the reaction Ru(dmbd)(CO)3* → Ru(CH3C(CH2)C(CH2)CH2)(CO)3* + H* on Al-terminated RuAl(100) precovered with 1.9 CH3CH(CH2)CH3 per nm², 1.61 nm² cell, dmbd: 2,3-dimethylbutadiene
functional: optB88-vdW//rev-vdW-DF2
remark: the same calculation in rev-vdW-DF2 missed its lab check on clean surfaces' barriers; DFT didn't follow the whole path; it binds differently on the clean surface
ΔETS relative to the clean surface (gas-phase reference for both): 0.32 eV